DFT results

* Na2CoS2 in Ibam: r2SCAN unsigned quadrupole coupling constant (QCC) of Co 11.3 MHz, highest pure quadrupole resonance frequency of cobalt 2.42 MHz, principal EFG component V<sub>zz</sub> at the S site -4.70 ×10²¹ V/m², asymmetry parameter of the electric field gradient at S 0.28, unsigned quadrupole coupling constant (QCC) of S 7.89 MHz, highest pure quadrupole resonance frequency of sulfur 4.00 MHz
* C₁₄H₂₈CoNa₂O₂₀ in P1̄, No. 2: r2SCAN+U+rVV10 unsigned quadrupole coupling constant (QCC) of Co 103 MHz, highest pure quadrupole resonance frequency of cobalt 20.6 MHz
* C5H4BrClCuN in P21/c: r2SCAN+rVV10 unsigned quadrupole coupling constant (QCC) of Cu 28.9 MHz, highest pure quadrupole resonance frequency of copper 15.1 MHz, principal EFG component V<sub>zz</sub> at the Br site -16.3 ×10²¹ V/m², asymmetry parameter of the electric field gradient at Br 0.97, unsigned quadrupole coupling constant (QCC) of Br 122 MHz, highest pure quadrupole resonance frequency of bromine 70.0 MHz
* marcasite-type RuSb<sub>2</sub>: r2SCAN unsigned quadrupole coupling constant (QCC) of Sb 331 MHz, highest pure quadrupole resonance frequency of antimony 92.3 MHz